According to DFT-PBE, ordered LiCl₀.₇₅Br₀.₂₅ (Cmmm) (uniaxial strain ε = -2% along [100]) has a longest distance from Cl to its first shell of neighbours of 2.640 Å and a mean transverse strain of 0.479 %.
At the DFT-PBEsol level, KScHf2O6 (P4/mmm) shows a volume of 13.0 Å³ per atom.
According to SevenNet-l3i5 (machine-learned potential), Hf₃ZrTiN₅ (Imm2) (biaxial ε∥ = +1.5%, (001) plane) has an energy relative to the unstrained cell of 7.212 meV/atom and a mean in-plane stress, positive in tension of 6.652 GPa.
According to rev-vdW-DF2, SnGeO2 (Cmc21) (at 3 GPa) has a lattice constant a of 4.605 Å, a lattice constant b of 4.827 Å, a lattice constant c of 10.93 Å, a density of 6.106 g/cm³, a mean distance to the nearest neighbour of 1.989 Å and a shortest distance from Sn to its first shell of neighbours of 2.161 Å.